First-principles data

According to PBE, orthorhombic LuPd2Si in Pnma has a formation energy from the elements of -1.0 eV per atom.

According to r2SCAN, cubic ordered Na2Se0.75S0.25 in Pm-3m has a net magnetization of 0.0 Bohr magnetons per atom.

At the r2SCAN level, orthorhombic Sr2Fe3O6Cl in Fmm2 shows a net magnetization of 0.0 Bohr magnetons per atom.

According to r2SCAN+rVV10, hexagonal gallium iodate in P6_3 has a net magnetization of 0.0 Bohr magnetons per atom.

At the r2SCAN level, Sr2Fe3NiAs4 in Ccce shows a maximum on-site magnetic moment of 2.83 μB, a magnetization of 0.00 T, a modulus of the electron spin polarization P(EF) of 0.0 % and an energy change from FM to the most stable non-FM ordering of -201 meV per magnetic atom.

According to r2SCAN+rVV10, orthorhombic Rb5S2Cl in Pnma has a crystal density of 3.20 g/cm3, an energy above the convex hull of competing phases of 62 meV/atom and a cohesive energy of the solid of 2.88 eV per atom.

At the r2SCAN level, cubic Cs2UPoO6 in Fm-3m shows a formation energy from the elements of -2.2 eV per atom.

At the r2SCAN level, Tm4MgS7 in Cm (remark: 4f levels left out) shows a calculated lowest direct bandgap of 1.80 eV.

According to r2SCAN, cubic GdPd2Sb in Fm-3m has a maximum on-site magnetic moment of 7.05 μB, a magnetization of 0.00 T, a modulus of the electron spin polarization P(EF) of 0.0 % and an energy change from FM to the most stable non-FM ordering of -4 meV per magnetic atom.

At the r2SCAN+rVV10 level, monoclinic Mn3ReO6 in P2_1/c shows a calculated Eg of 0.0 eV.

According to PBE, rhombohedral Ce2Ir6Zn11 in R-3m has an average volume per atom of 16 Å3/atom.

According to r2SCAN, trigonal scandium trifluoride in P-3m1 has a shear modulus G of 49 GPa and a Young's modulus of elasticity of 128 GPa.